T′-type La326, substitutional S on the O site (4-fold site), 1 of 18 replaced by r²SCAN+rVV10 (remark: doubtful: it includes the strain energy of another functional's geometry) -> substitutional energy 3.9 eV
CuGePS (R3m, #160), (11-20)-oriented surface, thickness t = 7.5 Å by r²SCAN+rVV10+SOC (remark: doubtful: it includes the strain energy of another functional's geometry) -> specific surface energy 0.8 J m-2
Mg2Ir5ZnB2 (P4/mbm, #127), substitutional Pt on the Ir site (14-fold site), 1 of 20 replaced by r²SCAN -> unit-cell parameter a 9.403 Å, cell length c 2.917 Å, mean dopant–neighbour distance over the 2 closest atoms 2.225 Å, per-atom volume change ΔV/V0 0.206 %
LaScPd2 (P4/mmm, #123), neutral La on the Pd site, supercell of 32 atoms by optB88-vdW -> DOS within ~0.4 eV of EF 0.903 states/eV per atom